DFT results

Im-3m Na(110) on Pnma LaRhO3(110) by r2SCAN+rVV10 with HSE06 band edges (remark: this method failed a lab check: a barrier's change between two metals on one substrate) => electron barrier 0.328 eV, hole barrier 1.82 eV
ZrTe(10-11)/Zn$_2$V$_2$O$_7$(110) Schottky contact by r2SCAN+rVV10 with HSE06 band edges (remark: this method failed a lab check: a barrier's change between two metals on one substrate) => electron barrier 0.323 eV, hole barrier 3.13 eV
Ru(0001) contact to WSi$_2$N$_4$ monolayer by r2SCAN+rVV10 with HSE06 band edges (remark: this method failed a lab check: a barrier's change between two contacts, against spectra) => electron barrier 0.933 eV, hole barrier 1.76 eV
CoPt(100)/PbTi$_3$O$_7$(100) Schottky contact by r2SCAN+rVV10 with HSE06 band edges (remark: this method failed a lab check: a barrier's change between two metals on one substrate) => electron barrier 0.645 eV, hole barrier 2.64 eV
Cr(110) bonded to PbF$_2$(111) by r2SCAN+rVV10 with HSE06 band edges => electron barrier 2.29 eV
monolayer α-In2Se3 (tetrahedral In down) on Re(0001) by r2SCAN+rVV10 with HSE06 band edges (remark: the sheet didn't stay whole; this method failed a lab check: a barrier's change between two contacts, against spectra) => electron barrier -0.0140 eV, hole barrier 1.55 eV
Cr(110) bonded to CaSnO$_3$(001) by r2SCAN+rVV10 with HSE06 band edges => electron barrier 0.0964 eV
Cr(110)/cubic Pr$_2$O$_3$(110) Schottky contact by r2SCAN+rVV10 with HSE06 band edges (remark: this method failed a lab check: a barrier's change between two metals on one substrate; 4f levels left out) => electron barrier 1.27 eV, hole barrier 3.77 eV
Ni$_3$Se$_2$(10-11)/CoO(100) Schottky contact by r2SCAN+rVV10 with HSE06 band edges (remark: this method failed a lab check: a barrier's change between two metals on one substrate) => electron barrier 2.07 eV, hole barrier 1.55 eV
NiSi(001)/rhombohedral Al$_2$O$_3$(01-12) Schottky contact by r2SCAN+rVV10 with HSE06 band edges (remark: this method failed a lab check: a barrier's change between two metals on one substrate) => electron barrier 3.81 eV, hole barrier 4.39 eV
Ag(111)/Cs$_2$PbCl$_6$(111) Schottky contact by r2SCAN+rVV10 with HSE06 band edges (remark: this method failed a lab check: a barrier's change between two metals on one substrate) => electron barrier -0.0377 eV, hole barrier 2.46 eV
TiC(100) contact to MoSSe monolayer (S side down) by r2SCAN+rVV10 with HSE06 band edges (remark: this method failed a lab check: a barrier's change between two contacts, against spectra) => electron barrier 0.343 eV, hole barrier 1.60 eV